DFT results

Compound & Case & Theory & Remark & Adsorption energy (negative if bound) [eV] \\
\hline
benzene adsorbed on bare α-Al2O3(0001) & molecular adsorbate, areal density 0.73 nm⁻² & RPBE-D3//r2SCAN+rVV10 & - & -0.91 \\
pyridine adsorbed on Si(111), with one CH3 on each top Si atom & molecular adsorbate, areal density 0.87 nm⁻² & rev-vdW-DF2//r2SCAN+rVV10 & not checked against measurements & -0.31 \\
RuCp2 adsorbed on β-Si3N4(0001) with 6.0 OH and 6.0 NH per nm² & coverage 0.67 per nm², intact & RPBE-D3//r2SCAN+rVV10 & not checked against measurements; the surface is metastable, as it has a lower form & -0.58 \\
HCHO precursor or reactant on an unpassivated monoclinic HfO$_{2}$($\bar{1}$11) surface & molecular adsorbate, areal density 0.76 nm⁻² & r2SCAN+rVV10 & a bond of the surface opens & -1.94 \\
trisilylamine adsorbed on amorphous SiO2 with 4.1 OH per nm² & molecular adsorbate, areal density 0.69 nm⁻² & RPBE-D3//r2SCAN+rVV10 & the same calculation in r2SCAN+rVV10 missed its lab check; one small patch, and a learned potential made the glass; the surface is metastable, as it has a lower form & -0.66 \\